[HSE06] Mg2Sc6O(111) slab in Fm-3m, 10.4 Å film: E_vac − EF = 3.94 eV
[PBEsol] Ni2Cu in C2/c, (001) surface, 4.0 Å film: E_vac − EF = 5.13 eV
[LDA] CaY2Te3, (010) surface slab, about 9 Å thick, with Sr for the outermost Ca: E_vac − EF = 2.95 eV
[PBEsol] Pd2In in Pnma, (001) surface, 4.1 Å film: E_vac − EF = 4.52 eV
[r2SCAN] LaYFe2CGe2(010) slab in Cm, 8.0 Å film (remark: doubtful): E_vac − EF = 3.94 eV
[r2SCAN+rVV10] Ni3Sn2(10-11) slab in R-3m, 4.4 Å film: E_vac − EF = 4.59 eV
[HSE06] Sc8RuCu2(110) slab in C2/m, 8.9 Å film: E_vac − EF = 3.16 eV
[HSE06] V7Pt(100) slab in I4/mmm, 6.3 Å film: E_vac − EF = 4.81 eV
[PBEsol] Au3Ag2In2(001) slab in P-1, 19.8 Å film: E_vac − EF = 4.11 eV
[PBEsol] Ca2Ir2Ga(100) slab in Immm, 4.0 Å film: E_vac − EF = 3.43 eV
[OFR2] Au3Ag2In(100) slab in Pmmn, 9.6 Å film: E_vac − EF = 4.70 eV
[r2SCAN] SrB6 in Pm-3m, (110) surface, 5.9 Å film (remark: doubtful): E_vac − EF = 4.87 eV; vs measured: SrB6 (Pm-3m): work function = 2.67 eV (thermionic emission)